Simulation summary

| Crystal | Symmetry | Functional | Result |
|---|---|---|---|
| Pd₂Ba₂Ge | Fdd2, #43 | r2SCAN meta-GGA | ε1 at 633 nm -5.0; imaginary part of the dielectric constant at a wavelength of 633 nm 18 |
| BiTm₂K₃Se₆ | C2/m, #12 | r2SCAN+rVV10 | E(VB) − E(VB−1) 0.09 eV |
| Ga₃Au₂Mg₂ | C2/m, #12 | r2SCAN meta-GGA | Drude plasma frequency 6.41 eV; RMS Fermi velocity 10.4 ×10⁵ m/s; interconnect figure of merit ρλ 13.1 ×10⁻¹⁶ Ω m²; lowest Drude plasma frequency 5.70 eV; ωp,max 6.77 eV; ρλ product along the best axis 12.1 ×10⁻¹⁶ Ω m² |
| Ti₂ZrScSb₂ | I4mm, #107 | r2SCAN meta-GGA | cell volume per atom 20.9 Å³/atom |